Simulation summary

LDA (VWN) predicts that a (001) film of DyTiGe (about 8 Å thick, with Sc for the outermost Dy) has a density of electronic states g(E) within roughly 0.2 eV on either side of the Fermi level of 0.950 states/eV per atom and a largest single-site spin moment (m_max) of 0.000 μ_B.
DFT-r2SCAN predicts that the (110) facet of PdNi3 in P4/mmm, No. 123 (t_film = 5.5 Å) has a density of electronic states g(E) within roughly 0.2 eV on either side of the Fermi level of 1.247 states/eV per atom, a spin polarization near the Fermi level of -78.12 % and a largest single-site spin moment (m_max) of 0.893 μ_B.
DFT-r2SCAN gives YSc2Al in P4mm, No. 99 a density of electronic states g(E) within roughly 0.2 eV on either side of the Fermi level of 1.140 states/eV per atom and an average vF of 2.090 10⁵ m/s.
DFT-r2SCAN predicts that the (101) facet of Ti4MoIr5 in P4/mmm, No. 123 (t_film = 8.5 Å) has a density of electronic states g(E) within roughly 0.2 eV on either side of the Fermi level of 0.819 states/eV per atom.
DFT-PBEsol gives WRu2Zn in Fm-3m, No. 225 a density of electronic states g(E) within roughly 0.2 eV on either side of the Fermi level of 0.159 states/eV per atom and an average vF of 4.982 10⁵ m/s.
r²SCAN+SOC predicts that Sr2Pd2Bi3 in C2/m, No. 12 has a density of electronic states g(E) within roughly 0.2 eV on either side of the Fermi level of 0.488 states/eV per atom.
vdW-DF3-opt2 predicts that Sr3AuIn3Ge2 in P-62m, No. 189 has a density of electronic states g(E) within roughly 0.2 eV on either side of the Fermi level of 0.242 states/eV per atom.
HISS predicts that the (11-20) surface of Sc4InGaN2 in P-6m2 (6.4 Å film) has a density of electronic states g(E) within roughly 0.2 eV on either side of the Fermi level of 0.447 states/eV per atom.
DFT-HSE06 predicts that the (10-10) facet of CoNi2Ga6 in P-3m1, No. 164 (t_film = 13.8 Å) has a density of electronic states g(E) within roughly 0.2 eV on either side of the Fermi level of 0.381 states/eV per atom.
rev-vdW-DF2 gives Hf3Cu in P4/mmm, No. 123 a density of electronic states g(E) within roughly 0.2 eV on either side of the Fermi level of 0.839 states/eV per atom and an average vF of 2.678 10⁵ m/s.
HISS+SOC gives NbVMo2 in Fm-3m a density of electronic states g(E) within roughly 0.2 eV on either side of the Fermi level of 0.498 states/eV per atom and an average vF of 8.103 10⁵ m/s.
DFT-HSE06 predicts that the (110) facet of B2 FeSi (t_film = 17.4 Å) has a density of electronic states g(E) within roughly 0.2 eV on either side of the Fermi level of 0.172 states/eV per atom.
DFT-HSE06 gives the (001) surface of CaNi4Ge6 in I-42m (8.7 Å film) a density of electronic states g(E) within roughly 0.2 eV on either side of the Fermi level of 0.286 states/eV per atom.
When Fe3Sn (P63/mmc) is measured, the ordered moment is 2.27 μB (D0_19, for Fe, 77 K). DFT-PBEsol predicts that Fe3Sn in P63/mmc, No. 194 has a density of electronic states g(E) within roughly 0.2 eV on either side of the Fermi level of 0.643 states/eV per atom, a spin polarization near the Fermi level of -8.06 % and a largest single-site spin moment (m_max) of 2.240 μ_B.
r²SCAN+SOC predicts that the (010) surface of RuBiAs in P21/c (9.7 Å film) has a density of electronic states g(E) within roughly 0.2 eV on either side of the Fermi level of 0.450 states/eV per atom.
DFT-r2SCAN gives the (010) facet of Ti5WGe2Si2 in Cmmm, No. 65 (t_film = 4.4 Å) a density of electronic states g(E) within roughly 0.2 eV on either side of the Fermi level of 0.631 states/eV per atom.